1. N_O in amorphous Ga-Zn oxide (Ga:Zn = 2:1), at an O position whose bonds measured 1.82 and 1.95 Å to Ga and 1.98 Å to Zn before the defect was introduced: DD-PBE0 (remark: a learned potential made the glass; not checked against measurements, and a related check on crystals missed; a single hole may be bound too weakly; one site in one model) effective U of the defect 0.27 eV
2. rhombohedral lanthanum aluminate, F–N defect pair (F_{O}–N_{O}), lowest-energy configuration for each charge state: r²SCAN (remark: rough, as the host's stress is far from linear; its two charges lie on unlike sites or axes; not checked against measurements) pressure derivative of the (+1/0) level position above the valence-band maximum -2 meV/GPa, pressure coefficient of the (+1/0) transition level relative to the conduction band, as depth below the CBM -4 meV/GPa
3. 3C-silicon carbide (space group F-43m), Al–vacancy defect pair (Al_{Si}–V_{C}), lowest-energy configuration for each charge state: r²SCAN (remark: not checked against measurements) (1+/0) level relative to the valence band maximum 1.65 eV, pressure derivative of the (+1/0) level position above the valence-band maximum -2 meV/GPa, pressure coefficient of the (+1/0) transition level relative to the conduction band, as depth below the CBM -1 meV/GPa
4. amorphous In-Ga-O with In:Ga = 1:2, O atom (bonded to 2 In and 1 Ga; 1.59 Å from the defect) at interstitial H (charge +1; as a hydroxyl; nearest metals Ga at 2.4 Å, Ga at 2.5 Å, In at 2.6 Å, Ga at 2.9 Å and In at 3.3 Å): r²SCAN (remark: such values missed their lab check; a learned potential made the glass; includes a lasting rearrangement of the glass) ¹⁷O quadrupolar coupling constant C_Q -3.73 MHz, electric field gradient asymmetry parameter 0.50
5. carbon (C) (space group Fd-3m), substitutional Mn impurity, charge +1, spin 1, about C3v symmetry, nucleus: C with 4 C at 1.51 to 1.55 Å, 2.56 Å from the atom with the most spin, mean of 12 alike: HSE06 smallest-magnitude principal value of the ¹³C hyperfine tensor 9.17 MHz, principal ¹³C hyperfine coupling constant of intermediate magnitude 9.19 MHz, principal ¹³C hyperfine coupling constant of largest magnitude 14.3 MHz, core spin-polarisation contribution to the ¹³C Fermi contact term -0.69 MHz
6. single Si atom adsorbed on Mo(100): transition-state theory on PBEsol (remark: the same calculation in r2SCAN+rVV10 missed its lab check on barriers; the prefactor is assumed, and may be tenfold off) Γex per path for adatom exchange with a surface atom at 25 °C 7.9e-20 s⁻¹, Γex per path for adatom exchange with a surface atom at 100 °C 2.1e-13 s⁻¹, Γex per path for adatom exchange with a surface atom at 250 °C 4.6e-06 s⁻¹, Γex per path for adatom exchange with a surface atom at 400 °C 0.053 s⁻¹
7. the reaction SiH* → H* + Si* on Si-terminated Mo3Si(110) precovered with 4.4 Cl per nm², 1.35 nm² cell: optB88-vdW//rev-vdW-DF2 (remark: the same calculation in rev-vdW-DF2 missed its lab check on clean surfaces' barriers; the clean surface's value is doubtful) change in transition-state energy from the clean surface, with both energies relative to the gas -0.06 eV
8. aqueous cleavage of the Si-O bond of Si(OH)3-OB(OH)2 (a cluster model of borosilicate glass) by F⁻ with NH4⁺, associative route in 1 M pre-associated etchant with 3 extra explicit solvent waters: ωB97M-V/SMD//B3LYP-D4 (remark: this method missed its lab check) Gibbs free energy barrier at 25 °C (largest rise from the reactants or any preceding minimum) 48.5 kJ/mol, log10 of the pseudo-first-order Eyring rate constant per bond in s⁻¹ at 25 °C and 1 mol/L preassociated etchant 4.3
9. gaseous Co(MeCp)H, name: hydrido(methylcyclopentadienyl)cobalt: G0W0@ωB97X-D3(BJ)//ωB97X-D3(BJ) (remark: not checked against measurements) electron binding energy of occupied level 31, numbered downward from the highest with degenerate levels taken together 27.3 eV
10. Si3N4 on Si(001), Si atom (bonded to 4 N at 1.72 to 1.78 Å; 2.7 Å from the defect's centre; 3.8 Å into the amorphous Si3N4 from the interface) at an N vacancy (charge +1; 1.6 Å into the amorphous Si3N4 from the interface) in a stack: r²SCAN ΔSCF on HSE06 geometries (remark: atoms' shifts narrowly missed their lab check; one small model of the interface; the frozen core made Si's shifts 12% too large in test molecules) Si 2p binding energy shift with respect to the same atom without the defect 0.53 eV
11. zirconium diboride (ZrB2) (space group P6/mmm), Ir at an interstitial site: r²SCAN (remark: not checked against measurements; may not be converged with the cell's size; it pushes an atom of B off its site) solution energy of Ir relative to bulk Ir 7.55 eV
12. hydroxylated hexagonal-phase La2O3 (0001) (OH coverage = 10.0 nm⁻²), reaction O-TaCl4* + H2O → O-TaCl3(OH)* + HCl (co-reactant's ligand exchange; following O-H* + TaCl5 → O-TaCl4* + HCl; the grafted Ta is bonded to two O of the surface; one surface proton has also moved), slab model with a 1.20 nm² lateral cell: transition-state theory on rev-vdW-DF2//r²SCAN+rVV10 (remark: r2SCAN+rVV10 missed its lab check on barriers; a lower path may exist; the products lie above the transition state; the saddle may be that of another motion) base-10 logarithm of the per-site rate (s⁻¹, per free site) of barrier crossing from the gas at 1 Torr and 100 °C 1.1, base-10 logarithm of the per-site rate (s⁻¹, per free site) of barrier crossing from the gas at 1 Torr and 200 °C 1.4, base-10 logarithm of the per-site rate (s⁻¹, per free site) of barrier crossing from the gas at 1 Torr and 300 °C 1.6, base-10 logarithm of the per-site rate (s⁻¹, per free site) of barrier crossing from the gas at 1 Torr and 400 °C 1.8, lg(k/s⁻¹), adsorbed state → TS, at 100 °C 5.9, lg(k/s⁻¹), adsorbed state → TS, at 200 °C 7.6
13. In interface diffusion at the Cu(111) ∥ TaN(0001) CSL interface (WC-type TaN, N termination), 4:3 coincidence cell, rotation angle 30°, TaN strained by -0.6% and -0.6%: PBEsol (remark: the same calculation in r2SCAN missed its lab check; an idealized interface) segregation energy relative to the most stable site in bulk Cu (negative = favourable) -0.01 eV
14. rutile tin dioxide, In replacing Sn, charge 0, spin 1/2, about Cs symmetry, nucleus: Sn with 6 O at 2.06 to 2.08 Å, 4.78 Å from the atom with the most spin, mean of 2 alike: PBEsol on HSE06 geometries atomic spin population (Voronoi partitioning) -0.001 electrons
15. splitting of the Si–Si bond of the SiGe model cluster SiF3-Si(SiH3)2GeH3 in water with HF2⁻ as the etching species, extra explicit waters: 3, etchant: 1 M, mechanism: associative: ωB97M-V/C-PCM//B3LYP-D4 (remark: this method missed its lab check; in ωB97M-V/SMD it lies below a neighboring minimum, so is no barrier from that side) fourth transition-state free energy with respect to infinitely separated reactants (hydrogen transfer, 25 °C) -5.3 kJ/mol
16. Mn at the Σ9 (114)[1-10] symmetric tilt grain boundary in fcc Ir, 0.8 solute atoms per nm²: PBEsol (remark: the same calculation in r2SCAN missed its lab check; a lower structure may exist) min. E_seg, E(most stable segregation site) − E(most stable site in bulk Ir) -0.06 eV